Simulation summary

Q: What does r2SCAN+rVV10 give for the (110) surface of intermetallic SrMgLaIn (space group F-43m) (t_film = 14.0 Å)?
A: The density of states within about 0.2 eV of the Fermi energy is 0.599 states/eV per atom.

Q: What does MS-B86bl give for the (10-10) surface of ZrRuAl (space group P-62m) (8.4 Å film) (remark: doubtful)?
A: The density of states within about 0.2 eV of the Fermi energy is 0.453 states/eV per atom.

Task: estimate the r2SCAN+D3(BJ) result for RuI3 (ruthenium triiodide) (space group P-31m).
Answer: density of states within about 0.2 eV of the Fermi energy 0.812 states/eV per atom, degree of spin polarisation around EF -75.77 % and largest local spin magnetic moment μ_spin 0.638 Bohr magnetons

Q: What does MS-PBEl give for a sheet of SnAsSe3 (space group P63mc) (3 layers)?
A: The density of states within about 0.2 eV of the Fermi energy is 0.508 states/eV per atom.